Calculations on V2Mo2Al3 (R-3m) with r2SCAN meta-GGA yield a CIELAB lightness L* of 81, an a* of -3, a CIE b* of 5 and a metric chroma C*_ab of 6.